DFT results

Q: What does r2SCAN+rVV10 with HSE06 band edges give for PtS2 on WTe2 (remark: this method failed a lab check: barrier for holes)?
A: The band offset VBM(WTe2) − VBM(PtS2) is 2.02 eV.

Task: estimate the r2SCAN+rVV10 with HSE06 band edges result for a vertical Bi2Te2Se/SnS2 heterostructure of monolayers (remark: this method failed a lab check: barrier for holes).
Answer: band offset VBM(SnS2) − VBM(Bi2Te2Se) -1.64 eV

Task: estimate the r2SCAN+rVV10 with HSE06 band edges result for ZrS2 on WSTe (remark: unreliable, as it has next to no gap; this method failed a lab check: barrier for holes).
Answer: band offset VBM(WSTe) − VBM(ZrS2) 1.77 eV

Q: What does r2SCAN+rVV10 with HSE06 band edges give for a vertical WTeSe/WSeS heterostructure of monolayers (remark: this method failed a lab check: barrier for holes)?
A: The band offset VBM(WSeS) − VBM(WTeSe) is -0.488 eV.

Q: What does r2SCAN+rVV10 with HSE06 band edges give for a vertical MoSeS/PtS2 heterostructure of monolayers (remark: this method failed a lab check: barrier for holes)?
A: The band offset VBM(PtS2) − VBM(MoSeS) is -0.593 eV.

Q: What does r2SCAN+rVV10 with HSE06 band edges give for a vertical PtSeS/MoTe2 heterostructure of monolayers (remark: this method failed a lab check: barrier for holes)?
A: The band offset VBM(MoTe2) − VBM(PtSeS) is 1.44 eV.

Task: estimate the r2SCAN+rVV10 with HSE06 band edges result for a vertical HfNCl/MgAl2S4 heterostructure of monolayers (remark: this method failed a lab check: barrier for holes).
Answer: band offset VBM(MgAl2S4) − VBM(HfNCl) 1.54 eV

Task: estimate the r2SCAN+rVV10 with HSE06 band edges result for a vertical MoO3/PtO2 heterostructure of monolayers (remark: this method failed a lab check: barrier for holes).
Answer: band offset VBM(PtO2) − VBM(MoO3) 1.25 eV

Q: What does r2SCAN+rVV10 with HSE06 band edges give for PtO2 on HfSeS (remark: this method failed a lab check: barrier for holes)?
A: The band offset VBM(HfSeS) − VBM(PtO2) is 2.04 eV.

Task: estimate the r2SCAN+rVV10 with HSE06 band edges result for a vertical ZnPS3/ZrS2 heterostructure of monolayers (remark: this method failed a lab check: barrier for holes).
Answer: band offset VBM(ZrS2) − VBM(ZnPS3) -0.240 eV

Q: What does r2SCAN+rVV10 with HSE06 band edges give for a vertical HfSSe/W0.75Mo0.25Te2 heterostructure of monolayers (remark: unreliable, as it has next to no gap; this method failed a lab check: barrier for holes)?
A: The band offset VBM(Mo0.25W0.75Te2) − VBM(HfSSe) is 1.27 eV.

Q: What does r2SCAN+rVV10 with HSE06 band edges give for a vertical PtS2/WS2 heterostructure of monolayers (remark: this method failed a lab check: barrier for holes)?
A: The band offset VBM(WS2) − VBM(PtS2) is 1.03 eV.

Q: What does r2SCAN+rVV10 with HSE06 band edges give for a vertical ZrSSe/PtTe2 heterostructure of monolayers (remark: unreliable, as it has next to no gap; this method failed a lab check: barrier for holes)?
A: The band offset VBM(PtTe2) − VBM(ZrSSe) is 1.40 eV.

Q: What does r2SCAN+rVV10 with HSE06 band edges give for a vertical HfS2/MoSeS heterostructure of monolayers (remark: this method failed a lab check: barrier for holes)?
A: The band offset VBM(MoSeS) − VBM(HfS2) is 0.574 eV.

Q: What does r2SCAN+rVV10 with HSE06 band edges give for a vertical Sb2Te3/SiH heterostructure of monolayers (remark: this method failed a lab check: barrier for holes)?
A: The band offset VBM(SiH) − VBM(Sb2Te3) is -0.391 eV.

Q: What does r2SCAN+rVV10 with HSE06 band edges give for a vertical ZrSSe/WS2 heterostructure of monolayers (remark: this method failed a lab check: barrier for holes)?
A: The band offset VBM(WS2) − VBM(ZrSSe) is 0.442 eV.

Task: estimate the r2SCAN+rVV10 with HSE06 band edges result for a vertical HfSeS/PtSeS heterostructure of monolayers (remark: this method failed a lab check: barrier for holes).
Answer: band offset VBM(PtSeS) − VBM(HfSeS) -0.572 eV

Q: What does r2SCAN+rVV10 with HSE06 band edges give for MgAl2S4 on SnS2 (remark: this method failed a lab check: barrier for holes)?
A: The band offset VBM(SnS2) − VBM(MgAl2S4) is -1.44 eV.

Q: What does r2SCAN+rVV10 with HSE06 band edges give for a vertical PtSeS/MoSTe heterostructure of monolayers (remark: unreliable, as it has next to no gap; this method failed a lab check: barrier for holes)?
A: The band offset VBM(MoSTe) − VBM(PtSeS) is 1.62 eV.

Task: estimate the r2SCAN+rVV10 with HSE06 band edges result for a vertical HfS2/ZrSeS heterostructure of monolayers (remark: this method failed a lab check: barrier for holes).
Answer: band offset VBM(ZrSeS) − VBM(HfS2) 0.636 eV

Q: What does r2SCAN+rVV10 with HSE06 band edges give for a vertical PbFI/MoO3 heterostructure of monolayers (remark: unreliable, as it has next to no gap; this method failed a lab check: barrier for holes)?
A: The band offset VBM(MoO3) − VBM(PbFI) is -2.32 eV.

Q: What does r2SCAN+rVV10 with HSE06 band edges give for a vertical PdSe2/MoSe2 heterostructure of monolayers (remark: this method failed a lab check: barrier for holes)?
A: The band offset VBM(MoSe2) − VBM(PdSe2) is 0.328 eV.

Task: estimate the r2SCAN+rVV10 with HSE06 band edges result for a vertical MoTeS/PtTe2 heterostructure of monolayers (remark: unreliable, as it has next to no gap; this method failed a lab check: barrier for holes).
Answer: band offset VBM(PtTe2) − VBM(MoTeS) 1.41 eV

Q: What does r2SCAN+rVV10 with HSE06 band edges give for a vertical PtTeSe/WSi2N4 heterostructure of monolayers (remark: this method failed a lab check: barrier for holes)?
A: The band offset VBM(WSi2N4) − VBM(PtTeSe) is -0.0889 eV.